Computed values

bare Ru(0001) vs. a-SiO2 (4.1 OH/nm²), initial uptake of bis(2,4-dimethylpentadienyl)ruthenium with no inhibitor, precursor pressure at the surface 10 Pa | transition-state theory on optB88-vdW//r²SCAN+rVV10 (no better than guessing on published processes) (remark: r2SCAN+rVV10 missed its lab check on sticking probabilities; first steps on ideal surfaces, not a film's selectivity; one patch of a glass that a learned potential made; the limits are for a further step that takes 1 s or no time; the slab has a lower form; this approach missed its lab check on selectivity; uptake on Ru(0001) may be too high; uptake on SiO2 is rough) | lower limit of log_10[R_uptake(Ru(0001))/R_uptake(SiO2)] at 150 °C: 0.0 | orders of magnitude by which uptake on Ru(0001) is faster than on SiO2 at 150 °C, upper limit: 6.0